Calculated properties

compound & theory & remark & minimum energy thermochemically required for the reaction at 0 K [eV] \\
\hline
gas-phase dissociative electron attachment e⁻ + GaH2(NMe3) → GaH(NMe3) + H⁻ & PBE0-D3(BJ)//ωB97X-D3(BJ) & not checked against measurements & 1.39 \\
the gas-phase ion-pair formation e⁻ + RhMeCl2 → RhCl2⁻ + CH3⁺ + e⁻ & B2GP-PLYP-D3(BJ)//ωB97X-D3(BJ) & not checked against measurements; a ground state's spin is unsure & 8.33 \\
dissociative (e,2e) reaction of gas-phase LiI leading to I⁺ and atomic Li & ωB97M-V//ωB97X-D3(BJ) & not checked against measurements & 13.81 \\
dissociative (e,2e) reaction of gas-phase TaHF₃ leading to neutral TaF₃ and the H⁺ ion & CCSD(T)//ωB97X-D3(BJ) & not checked against measurements & 16.11 \\